Computed values

crystal  space group  method  remark  result
InAgTi4(103) surface  No. 123  r2SCAN  -  specific surface energy 1.70 J m-2
KPtIn6  P4/mmm  r2SCAN  -  shear modulus of elasticity 21 GPa; modulus of elasticity in tension 54 GPa
ZnSc6Te2  No. 189  LDA  -  mean atomic volume 20.7 A^3/atom
CdCa2N2  No. 139  r2SCAN+rVV10  -  crystallographic density D_x 4.33 g cm⁻³; formation energy with respect to competing phases 0 meV/atom; cohesive energy 3.80 eV per atom
PdY2Se  No. 63  r2SCAN+rVV10  -  shear modulus of elasticity 37 GPa; modulus of elasticity in tension 97 GPa
V6MoMn  P4/mmm  r2SCAN  -  ΔH_f -0.06 eV per atom
PbFe3Mn2  No. 141  r2SCAN  -  maximum local moment m_max 3.64 μB; saturation magnetization 2.04 T; absolute spin polarisation at the Fermi level 29 %; energy change from FM to the most stable non-FM ordering 71 meV per magnetic atom
BiSbTeSe2  R3m  r2SCAN+rVV10  -  ΔH_f -0.32 eV per atom
Ga2Mg4Nd(100) surface  No. 136  r2SCAN  -  specific surface energy 1.03 J m-2
Nb3Si(210) surface  No. 82  r2SCAN  perhaps lowered by a distortion  specific surface energy 2.32 J m-2
Pm3CO2  C2/c  anisotropic Eliashberg theory in r2SCAN  -  superconducting transition temperature from anisotropic Eliashberg theory with the r2SCAN functional 0.4 K
AcHg2O  P4/nmm  r2SCAN  -  shear modulus of elasticity 14 GPa; modulus of elasticity in tension 39 GPa